Simulation summary

Formula, Symmetry, System, Theory, Result
rhombohedral GaAlNP, R3m, at 2 GPa, DFT (r2SCAN), lowest optical phonon at the zone centre (negative if imaginary) 119.5 cm⁻¹
tetragonal BaBiO2I, I4mm, strained +6.75% in shear between [100] and [001], r2SCAN-L, energy relative to the unstrained cell 4.735 meV/atom; shear stress 0.900 GPa
NiAs-type MgSe, P63/mmc, (0001)-plane biaxial strain: +3%, DFT (r2SCAN), volume 21.5 Å³/atom
tetragonal Fr2PbCl4, I4/mmm, -, DFT (PBEsol), formation energy -1.63 eV/atom